First-principles data

| formula | case | theory | Bader charge on the adsorbate (net) [e] | adsorption-induced work function shift Δφ [eV] | wavenumber of the stiffest harmonic adsorbate mode [cm^-1] |
|---|---|---|---|---|---|
| BH3 adsorbed on the Mo(110) surface with 2.3 preadsorbed Cp ligands per nm² | 1.75 nm² cell | rev-vdW-DF2 | -0.78 | 0.16 | 2084 |